We ran LDA on ordered Ba₀.₅Ca₀.₅Sn₃ (P4/mmm) and found that its formation energy from the elements is -0.47 eV atom⁻¹.

When hafnium trialuminide (I4/mmm) is calculated with r2SCAN, the formation energy from the elements is -0.43 eV atom⁻¹.

We ran r2SCAN+rVV10 on AgTe2 (P-3m1) and found that its formation energy from the elements is 0.02 eV atom⁻¹.

We ran r2SCAN on Al₂Mo₃Ge₄ (C222) and found that its formation energy from the elements is -0.21 eV atom⁻¹.

When barium nickel trioxide (Pnma) is calculated with r2SCAN+U, the formation energy from the elements is -1.88 eV atom⁻¹.

We ran r2SCAN on Pb₂Ca₃Si₃O₁₁ (P3) and found that its formation energy from the elements is -2.85 eV atom⁻¹.

When SnLa₂H (P4/nmm) is calculated with LDA, the formation energy from the elements is -0.76 eV atom⁻¹.

We ran r2SCAN on NbGaLiN₃ (P2₁) and found that its formation energy from the elements is -0.90 eV atom⁻¹.